Simulation summary

Q: What does r²SCAN give for Sn4Cr (Im-3m)?
A: The enthalpy of formation is 0.16 eV atom⁻¹.

Task: estimate the MACE-MPA-0+D3(BJ) (machine-learned potential) result for ZnCdMgSe3 (P1).
Answer: average volume per atom 25.8 Å3/atom